At the r2SCAN level, a H–Sr defect pair (Hᵢ–Sr_{Hf}) in baddeleyite-type HfO₂ (total spin moment of 1 μB in the -2 charge state and 0 μB in the -3 charge state) (remark: one charge is never the lowest (negative U); the pair isn't bound at some charges; the host also self-traps holes; such energies were too low in their lab check) shows a vertical emission energy for radiative hole capture at charge state -3 of 0.68 eV and an E_opt (vertical), hole photoionization to the valence band from charge -2 of 4.26 eV.
At the DD-r2SCAN level, Fe at an interstitial site in 4H-SiC (total spin moment of 2 μB in the 0 charge state and 1 μB in the -1 charge state) (remark: such values missed their lab check) shows a vertical emission energy for radiative electron capture at charge state 0 of 0.27 eV, an optical ionization energy (vertical) for electron detrapping from charge -1 of 1.13 eV, a vertical emission energy for radiative hole capture at charge state -1 of 2.37 eV and an E_opt (vertical), hole photoionization to the valence band from charge 0 of 3.23 eV.
At the HSE06 level, Fe at an interstitial site in β-Si₃N₄ (#176) (total spin moment of 4 μB in the +2 charge state and 3 μB in the +1 charge state) (remark: such energies were too low in their lab check) shows a vertical emission energy for radiative electron capture at charge state +2 of 3.73 eV, an optical ionization energy (vertical) for electron detrapping from charge +1 of 4.92 eV, a vertical emission energy for radiative hole capture at charge state +1 of 0.84 eV and an E_opt (vertical), hole photoionization to the valence band from charge +2 of 2.04 eV.
At the DD-r2SCAN level, the divacancy (V_{Si}–V_{Si}) in diamond cubic Si (total spin moment of 1 μB in the -1 charge state and 0 μB in the -2 charge state) (remark: the spin is unsure; may be a broken-symmetry spin state; such values missed their lab check) shows a vertical emission energy for radiative electron capture at charge state -1 of 0.07 eV, an optical ionization energy (vertical) for electron detrapping from charge -2 of 0.40 eV, a vertical emission energy for radiative hole capture at charge state -2 of 0.75 eV and an E_opt (vertical), hole photoionization to the valence band from charge -1 of 1.08 eV.
At the r2SCAN level, Ti at an interstitial site in wurtzite GaN (total spin moment of 0 μB in the +4 charge state and 1 μB in the +3 charge state) (remark: such energies were too low in their lab check) shows a vertical emission energy for radiative electron capture at charge state +4 of 1.29 eV and an E_opt (vertical), hole photoionization to the valence band from charge +4 of 1.07 eV.